Q: What does PBEsol give for a Fe₂O₃(101̄1) slab (space group R3̄c, rhombohedral) (film 5.8 angstroms in thickness)?
A: The magnetization M is 0.8 μB/atom.

Task: estimate the PBE result for In₂PdAg₅Au₂ (space group Pm, monoclinic).
Answer: atomic volume 19 Å³/atom

Task: estimate the SevenNet-0 (machine-learned potential) result for GaAlIn₂N₄ (space group Pm, monoclinic).
Answer: atomic volume 14 Å³/atom

Q: What does r2SCAN give for a thallium substitutional on tin (3-fold site) in Sn₂GeSeTe₂ (space group P3m1, trigonal) (1 out of 8)?
A: The lattice parameter a is 4.287 Å, the cell length c is 11.25 Å, the mean dopant-site bond length (CN = 3) is 3.091 Å and the volume change per atom is 0.267 %.

Q: What does PBEsol+D3(BJ) give for a two-dimensional (2D) nanosheet of LaI₂ (space group I4/mmm, tetragonal) (layer count 1)?
A: The density of states within about 0.2 eV of the Fermi energy is 0.382 states/eV per atom.

Q: What does LDA give for CdZn₃Te₄ (space group P4̄3m, cubic)?
A: The K0 is 53 GPa.

Task: estimate the PET-OMAD-S (machine-learned potential) result for a neutral arsenic-site vacancy in TaSiAs (space group P4/nmm, tetragonal) (referenced to the elemental phases, 24 atoms per supercell, biaxial ε∥ = +1% in (001)).
Answer: formation energy 2.4 eV

Task: estimate the PBEsol result for an InSc₅N₆(100) slab (space group C2/m, monoclinic) (film 4.8 angstroms in thickness).
Answer: average nearest-neighbour interatomic distance 2.195 Å, vertical distance between the film's topmost and bottommost nuclei 3.197 Å and min. internuclear distance 2.153 Å

Q: What does PBE give for a Ni₃Pd₂(110) slab (space group I4/mmm, tetragonal) (film 3.8 angstroms in thickness)?
A: The surface energy σ is 1.8 J/m².

Q: What does PBEsol give for a NaYOS(112̄0) slab (space group P3m1, trigonal) (film 6.4 angstroms in thickness)?
A: The E_vac − E_CBM is 2.1 eV.

Q: What does LDA give for NiSnO2Cl2 (space group Pmm2)?
A: The enthalpy of formation is -1.1 eV per atom.

Q: What does PET-OMat-S (machine-learned potential) give for the (010) surface of TaNbC2 (space group C2/m) (9.5 Å film)?
A: The surface energy σ is 2.8 J/m².

Task: estimate the TPSS result for the (111) surface of diamond cubic Si (space group Fd-3m) (12.6 Å film, hydrogen-capped) (remark: doubtful: it includes the strain energy of another functional's geometry).
Answer: surface formation energy with respect to the bulk and H₂ molecules 0.034 J/m²

Q: What does PBE+D3 give for PbAl₂GeI₂ (space group P3m1, trigonal)?
A: The atomic volume is 29 Å³/atom.

Q: What does LDA give for a sheet of Cu2STe (space group P4mm) (1 layer) (remark: doubtful)?
A: The WF is 5.2 eV.

Task: estimate the PBE result for the (001) surface of rock-salt MgS (space group Fm-3m) (12.9 Å film).
Answer: calculated smallest direct gap 3.100 eV

Q: What does PBEsol give for a PtTiSi₂(100) slab (space group Pmn2₁, orthorhombic) (film 6.0 angstroms in thickness)?
A: The surface energy σ is 1.3 J/m².

Q: What does r2SCAN give for a TiWO₄(100) slab (space group Pmn2₁, orthorhombic) (film 5.7 angstroms in thickness)?
A: The ionisation energy is 4.2 eV.

Q: What does vdW-DF give for neutral interstitial nitrogen in Al₆P₅N (space group P31m, trigonal) (supercell of 36 atoms)?
A: The total spin moment per cell is 1 μ_B and the maximum local spin moment is 0.569 μ_B.

Q: What does PBEsol give for a germanium substitutional on tin in ilmenite SnZnO₃ (1 out of 8)?
A: The substitutional energy is -0.1 eV.

Task: estimate the LDA result for ZrHf₂S₃Se₃ (space group P3m1, trigonal).
Answer: calculated widest band gap in the vicinity of the Fermi level 0.365 eV and calculated energy gap between occupied and unoccupied states 0.365 eV

Q: What does PBEsol give for Zn3SeTe2 (space group Imm2) (remark: without LO-TO splitting)?
A: The ω_max(Γ) is 215 cm^-1.

Q: What does r2SCAN give for a PdCoSi₂(100) slab (space group P2₁, monoclinic) (film 4.6 angstroms in thickness)?
A: The density of states within about 0.2 eV of the Fermi energy is 0.490 states/eV per atom.

Task: estimate the PBE result for a neutral tin-site vacancy in Sn₃HfC₄ (space group P4̄3m, cubic) (supercell of 32 atoms).
Answer: calculated widest band gap in the vicinity of the Fermi level 0.691 eV and calculated energy gap between occupied and unoccupied states 0.000 eV

Task: estimate the SevenNet-l3i5 (machine-learned potential) result for PbSnTe2 (space group R-3m).
Answer: atomic volume 34 Å³/atom

Q: What does r2SCAN give for SnRbCsBr₂I₄ (space group Cm, monoclinic) (remark: doubtful: it includes the strain energy of another functional's geometry)?
A: The mixing energy relative to Cs₂SnBr₂I₄ and Rb₂SnBr₂I₄ in the Imm2 structure is -0.715 meV per atom.

Q: What does LDA give for an α-Ti₂O₃(0001) slab (film 4.7 angstroms in thickness)?
A: The WF is 3.8 eV.
Experimentally, Ti2O3 (R-3c) has a work function of 3.9 eV (single crystal, (10-12) face, UHV cleaved).

Task: estimate the PBEsol result for a SnGe(110) slab (space group F4̄3m, cubic) (H-terminated 10.8 Å slab).
Answer: slab thickness between the outermost non-H nuclei 8.559 Å and d_min (non-H atoms only) 2.622 Å

Task: estimate the r2SCAN result for Bi4TeSe (space group P-3m1) (remark: doubtful: it includes the strain energy of another functional's geometry).
Answer: enthalpy of formation -0.1 eV per atom

Task: estimate the PBEsol result for the (101) surface of W4Mo3 (space group I4/mmm) (9.3 Å film) (remark: doubtful).
Answer: density of states within about 0.2 eV of the Fermi energy 0.794 states/eV per atom

Q: What does HSE06@PBE give for a sheet of InAlTe2?
A: The calculated band gap is 2.1 eV.

Task: estimate the HSE06 result for a CuPt-ordered In₂AsSb(112̄0) slab (film 6.7 angstroms in thickness).
Answer: E_vac − E_CBM 4.3 eV